Simulation summary

According to r2SCAN, lithium substituting for cerium in ceria (CeO2) in Fm-3m (remark: this charge state isn't settled) has a nearest-neighbor Li-O distance (charge state +3) of 1.93 angstrom and a distance of the Li atom from the lattice site, charge +3 of 0.81 angstrom. At the r2SCAN level, H interstitial in 4:1:1 (In:Ga:Sn) amorphous In-Ga-Sn oxide (remark: a learned potential made the glass; not checked against measurements; the RPA puts such levels lower in energy) shows a standard deviation across defect sites of the +1/-1 thermodynamic transition level (non-hydride configurations excluded at charge -1) of 0.25 eV. According to PBEsol, polar orthorhombic (Pca21) Hf0.5Zr0.5O2 with La on 12.5% of the cation sites and F on 6.25% of the anion sites (fully relaxed, one Hf14Zr14La4O60F4 special quasirandom structure (SQS), single-domain, x_1 along the long axis and x_3 along P, with P referenced to fluorite) (remark: not checked against measurements) has a piezoelectric strain coefficient d33 of -2.0 pm/V, a piezoelectric strain coefficient d31 of -3.8 pm/V, a piezoelectric strain coefficient d32 of -1.1 pm/V, a piezoelectric strain coefficient d15 of -2.7 pm/V, a piezoelectric strain coefficient d24 of 8.8 pm/V and a piezoelectric strain coefficient d33,f of a laterally clamped film, along c of -3.62 pm/V. According to PBEsol ΔSCF on r2SCAN+rVV10 geometries, a surface Ga atom (bonded to 5 O, and to Cl of the adsorbate; 1.7 Å below the adsorbate-free surface's top heavy atom) beside reacted HCl (split into Cl (on Ga) and H (on O)) on hydroxylated β-Ga2O3(010), with 5.8 terminal OH and 5.8 bridging OH per nm² (coverage 0.73 per nm²) (remark: its lab check passed, but had no case like this; its calibration, in a metal, may not carry over; other products may be lower) has a Ga 2p3/2 core ionization energy (relative to the vacuum level of the surface with no adsorbate, calibrated using one experimental peak) of 1122.24 eV. At the HSE06 level, Mg on Al's site next to interstitial Cu in α-Al2O3 in R-3c (charge +1, spin 1/2, about C1 symmetry) shows a total net spin on aluminum atoms of 0.00 electrons, a total net spin on copper atoms of 0.70 electrons, a total net spin on magnesium atoms of 0.00 electrons and a total net spin on oxygen atoms of 0.30 electrons. According to PBEsol, the band of the C-C stretch of CH2 bonded to C and Si (mixed with the C-C stretch of CH3 bonded to C; rock of CH3 bonded to C; the lower in wavenumber of 2 such; one mode per cell) at the reacting site after the step N-H* + Si(nPr)(OMe)3 → N-Si(nPr)(OMe)2* + MeOH on NH2/NH-terminated β-Si3N4(0001) (6.0 NH2 nm⁻², 6.0 NH nm⁻²) (cell area 1.5 nm²) (remark: such values missed their lab check in r2SCAN+rVV10; the product may have lower forms) has a vibrational frequency in the harmonic approximation of 886 1/cm. At the r2SCAN+rVV10 level, H-covered buckled-dimer Si0.5Ge0.5(100)-p(2×2) (8.2 H per nm², starting from the bare surface) (1.23 nm² surface cell) (remark: a rebuilt layer, which a real surface needn't reach; from a provisional projection; one random arrangement of the alloy) shows a mean ICOHP of the intact back bonds to Ge, Si before the modification (surface Ge bonded to 1 H of the added atoms) of -4.74 eV and a mean ICOHP of the intact back bonds to Ge, Si after the modification (surface Ge bonded to 1 H of the added atoms) of -5.16 eV. At the PBE0-D3(BJ)/SMD//B3LYP-D4 level, the aqueous cleavage of the Si-C bond of Si(OH)F2-CH2SiH3 (a cluster model of SiC or SiCO) by HF with H3O⁺ (3 more waters included explicitly, 1 mol dm⁻³ etchant with its components already associated, proceeds associatively) (remark: this method missed its lab check; the change with temperature is unreliable) shows a log₁₀(k_TST/s⁻¹) per bond (80 °C, [preassociated etchant] = 1 M) of -10.7. At the LAK on r2SCAN geometries level, an In atom (bonded to 6 O; 3.81 Å from the defect) at interstitial H (charge -1; as H on metal; nearest metals In at 1.8 Å, Ga at 2.3 Å, In at 2.9 Å, In at 2.9 Å and In at 3.7 Å) in amorphous InGaZnO_x (In/Ga/Zn molar ratio 10/1/1) (remark: such values missed their lab check, which had only other elements; a learned potential made the glass; usually not the lowest form at this charge) shows an indium-115 quadrupolar coupling C_Q of 107 MHz. According to r2SCAN, an O atom (bonded to 1 In, 1 Ga and 2 Zn; 2.93 Å from the defect) at interstitial H (charge +1; as a hydroxyl; nearest metals Zn at 2.4 Å, In at 2.6 Å, In at 2.7 Å, Zn at 2.9 Å and Zn at 3.0 Å) in amorphous InGaZnO_x (In/Ga/Zn molar ratio 1/1/2) (remark: not checked against measurements; a learned potential made the glass; without the cell's charged background, about 0.2 eV higher per unit of positive charge; with the core hole its sign may differ) has an initial-state oxygen 1s core-electron binding energy minus its mean value in the film without defects of -0.33 eV and an initial-state O 1s core-level binding energy shift relative to the same atom in the defect-free structure of 0.06 eV. At the r2SCAN+rVV10//rev-vdW-DF2 level, SiBr2Cl2* ⟶ SiBrCl2* + Br* on the Si-terminated ZrSi2(021) surface (c < a < b) (remark: the same calculation in rev-vdW-DF2 missed its lab check; DFT didn't follow the whole path) shows an activation energy from the adsorbed reactant of 0.25 eV and a transition-state level on the energy profile, with the gas-phase reactant as zero of -0.21 eV. According to PBEsol ΔSCF on r2SCAN+rVV10 geometries, an F atom (in ClF; bonded to Cl) of reacted ClF3 (split into ClFO (with O from the slab, with no bond to the surface) and 2 × F (on Si)) on dried amorphous SiO2, with strained, exposed Si and 1.4 free OH per nm² (coverage 0.69 per nm²) (remark: not checked against measurements; one small patch, and a learned potential made the glass; the surface is metastable, as it has a lower form; other products may be lower; less sure, as electrons probably drifted into a level that the hole pulls down) has a F 1s BE shift from the 3-atom average of F bonded to Cl in gas-phase ClF3 of -0.59 eV. At the DD-PBE0 on HSE06 geometries level, a pair made of aluminum substituting for titanium and hydrogen at an interstitial site in rutile (TiO2) (charge -1, spin 1/2, about C1 symmetry, nucleus: H with 1 O at 0.98 Å, part of the defect, 5.56 Å from the atom with the most spin) shows an A_iso(¹H) of 0.00 MHz, a ¹H anisotropic hyperfine constant b (A∥ = a + 2b) of 0.35 MHz and a Voronoi spin population of the atom of 0.000 electrons. At the r2SCAN level, an O atom (bonded to 2 In and 1 Ga at 1.88 to 2.19 Å) in amorphous indium-gallium oxide (1:2 In:Ga) (defect-free, melt-quenched sample 7) (remark: such values missed their lab check; a learned potential made the glass) shows a C_Q (e²qQ/h) of ¹⁷O of 4.35 MHz and an asymmetry parameter of the nuclear quadrupole interaction of 0.12. At the PBEsol level, Pd transport along the (10-12)/[1-210] symmetric tilt grain boundary in hexagonal close-packed Ru (remark: the same calculation in r2SCAN missed its lab check) shows an energy of substitutional Pd above the most favourable Pd configuration there of 0.00 eV and an energy difference between the substitutional Pd–vacancy pair on Ru sites and the most stable state of Pd there of 1.37 eV. At the HSE06 level, a pair made of oxygen substituting for sulfur and titanium substituting for molybdenum in 2H-MoS2 in P63/mmc (2H structure with measured lattice constants, Cs-symmetric defect in charge state -2) shows an O–Ti bond length at the defect of 2.008 angstrom. According to PW6B95-D3(BJ)//ωB97X-D3(BJ), the gas-phase conversion of TaBr5 to Ta(CH3CH2O)Br4 via protonolysis by CH3CH2OH with release of HBr (remark: the same calculation in ωB97M-V missed its lab check on activation energies) has an enthalpy of the singlet transition state relative to the separated reactants at 298 K of -9.9 kJ/mol. According to G0W0@ωB97X-D3(BJ)//ωB97X-D3(BJ), gaseous InMe2(AsH3) (name: (arsine)dimethylindium) (remark: not checked against measurements) has an ionization energy of occupied level 7, counted from the highest, degenerate levels grouped of 13.2 eV, an ionization energy of occupied level 8, counted from the highest, degenerate levels grouped of 13.3 eV, an ionization energy of occupied level 9, counted from the highest, degenerate levels grouped of 13.4 eV, an ionization energy of occupied level 10, counted from the highest, degenerate levels grouped of 13.9 eV, an ionization energy of occupied level 11, counted from the highest, degenerate levels grouped of 21.0 eV and an ionization energy of occupied level 12, counted from the highest, degenerate levels grouped of 21.5 eV. At the optB86b-vdW level, a parallel heterobilayer of MgBr2 on SnSe2 in the AbC CaB stacking (stacking order: bottom → top, anions: uppercase, in-plane lattices: strained to match) (remark: not checked against measurements; sensitive to the choice of valence shells) shows an E − E(AbC AbC) of 63.49 meV per unit cell and an interlayer separation measured between the facing planes of atoms of 3.813 angstrom. According to ωB97X-D3(BJ), the transition state for conversion of W(CH3)6 and HCOOH into W(HCOO)(CH3)5 and CH4 by homogeneous vapor-phase protonolysis (singlet pathway) has a breaking W–C bond length of 2.44 angstrom, a W-C Mayer bond order (breaking bond) of 0.67, a breaking H–O bond length of 1.20 angstrom, a H-O Mayer bond order (breaking bond) of 0.50, a W-O distance (forming bond) of 2.24 angstrom and a forming-bond W-O Mayer BO of 0.47. According to LAK on r2SCAN geometries, an In atom (neighbours O at 2.05, 2.10, 2.15 and 2.20 Å; H at 2.01 Å; nearest metal Zn at 2.97 Å; 2.01 Å from the defect) at an O vacancy holding one H (charge 0; as H on metal; the missing O was bonded to 1 In and 2 Zn; nearest metals Zn at 1.5 Å, Zn at 2.2 Å, In at 2.3 Å, Ga at 3.0 Å and Zn at 3.4 Å) in low-density a-InGaZnO4 model with ρ = 5.53 g·cm⁻³ (remark: not checked against measurements; a learned potential made the glass; it may ionize in a larger cell; the isotropic part lacks core polarization; this form is never the stable one in HSE06) has an a_iso(¹¹⁵In) of 560 MHz, an A_min(¹¹⁵In) (hyperfine principal value of smallest magnitude) of 530 MHz, an A_mid(¹¹⁵In) (hyperfine principal value of intermediate magnitude) of 533 MHz and a ¹¹⁵In hyperfine coupling tensor principal component (largest in magnitude) of 616 MHz. At the r2SCAN+rVV10 level, the etch step H2O2(g) → H2O (near the surface, with no covalent bond to it) + O (on the site's own Si and its neighbour Si), with the surface's Si-Si parted (the first reaction of H2O2 near the Si-Si back bond of (*Si)(*SiH)SiF2; once the site has reacted with 1 HF) on Si(110), with one H on each top Si atom (1.25 nm² cell) (remark: not checked against measurements) shows an E_ads of the reactant (negative if bound) of -0.36 eV and a ΔE (separated reactants → product) of -5.62 eV. According to ωB97M-V//ωB97X-D3(BJ), gaseous VO(OEt)3 (name: triethoxooxovanadium) has a ΔE for cation relaxation from the neutral equilibrium structure of -0.52 eV and an anion energy change on optimisation from the neutral molecule's geometry of -1.01 eV. According to r2SCAN+rVV10, the reaction Se-Se + CH3OH → Se-OCH3 + H-Se of one molecule with one Se-Se bond in GeSe2 in non-crystalline form (at one typical 2.35 Å bond, attacked Se bonded to 1 Se and 1 Ge, leaving Se bonded to 1 Se and 1 Ge at 100° to the bond) (remark: a learned potential made the glass; the highest of 2 saddles) has a ZPE(TS) − ZPE(free gas) − ZPE(empty glass) of -0.12 eV. According to r2SCAN+rVV10, an O vacancy near the interface of amorphous Al2O3 on one-layer WSe2 (5.5 Å from interface 2 in a-Al2O3, coordinated by 3 Al) (remark: one site in one model; shallow levels aren't counted; includes a wider rearrangement of the stack; a lower structure may be missing) has a thermodynamically stable charge state for a Fermi energy at the VBM of single-layer WSe2 of 2 e and an equilibrium charge state (EF at the 1L-WSe2 CBM) of 0.00 e. According to r2SCAN + T-matrix and Boltzmann transport, silicon at an interstitial site in bixbyite In2O3 (q = +4, no scattering by free electrons or holes) (remark: this method missed its lab check on dopants that give free carriers; the defect's scattering is probably a little low; rough, as it's largely extrapolated to long waves) has a κph (T = 300 K, n_def = 1 × 10²¹ cm⁻³) of 4.15 W/m-K. At the HSE06 level, an O interstitial defect near the HfO2–GaN(0001) interface (1.0 Å into the amorphous HfO2 from interface 1, the Ga face, (0001), of GaN against HfO2, bonded to 2 Ga + 1 N at charge +2, bonded to 1 Ga + 2 Hf at charge -2) (remark: one site in one model; its depth differs with its charge) shows a net magnetic moment (spin only) in charge state +1 of 1 μB, a closest-neighbor bond length of the O atom, to N, charge state +1 of 1.347 angstrom, a partial charge of the oxygen atom from intrinsic atomic orbitals, charge state +1 of -0.40 e and a Hirshfeld spin moment of the N atom carrying the most spin, charge state +1 of 0.65 μB. According to RPBE//rev-vdW-DF2, CH3(ads) → CH2(ads) + H(ads) on the Rh(100) surface (remark: not checked against measurements) has a ΔE of reaction with adsorbates at infinite separation of -0.04 eV. According to RPBE, ordered In-for-Cu substitution (1 per 16 Cu sites) in Cu in Fm-3m (neutral Cu15In cell of space group Im-3m, uniaxial tension along [110], other stress components relaxed) has a true stress at 1% tensile strain of 1.03 GPa, a true stress at 2.5% tensile strain of 2.13 GPa, a true stress at 5% tensile strain of 3.30 GPa, a true stress at 6.2% tensile strain of 3.51 GPa, a true stress at 7.5% tensile strain of 3.43 GPa and a true stress at 10% tensile strain of 2.83 GPa. At the r2SCAN level, a Ga atom (bonded to 4 O; 3.90 Å from the defect) at an O vacancy (charge +2; the missing O was bonded to 2 In, 1 Ga and 1 Zn; nearest metals In at 2.3 Å, In at 2.3 Å, Ga at 2.3 Å, Zn at 2.4 Å and Ga at 3.6 Å) in amorphous InGaZnO_x (In/Ga/Zn molar ratio 3/2/1) (remark: such values missed their lab check; a learned potential made the glass; includes a lasting rearrangement of the glass) shows a ⁷¹Ga QCC (C_Q) of 19.4 MHz and an asymmetry parameter of the nuclear quadrupole interaction of 0.60. According to rev-vdW-DF2, the AlH3(N(CH3)3) adsorbate on the Al,Co-terminated CoAl(110) slab bearing 6.6 preadsorbed CO per nm² (surface cell area 0.91 nm²) has a shortest Al–Co bond length between adsorbate and surface of 2.37 angstrom, a nearest-neighbor distance from adsorbate Al to surface Al of 2.54 angstrom, a shortest H–Co bond length between adsorbate and surface of 1.56 angstrom, a shortest H–Al bond length between adsorbate and surface of 1.95 angstrom, a d(Al–N) in the adsorbate of 2.00 angstrom and a d(C–N) in the adsorbate of 1.49 angstrom. According to r2SCAN, an As dangling bond (backed by two Ga and one As) with added NH2 near the interface of Al2O3 on As-terminated GaAs(001) (site in GaAs, distance to interface 2 = 1.2 Å, lower (001) face with As termination, next to Al2O3) (remark: one site in one model; shallow levels aren't counted; a lower structure may be missing; the passivant also bonds to other atoms) has a stable charge state across the GaAs band gap of 0.00 e.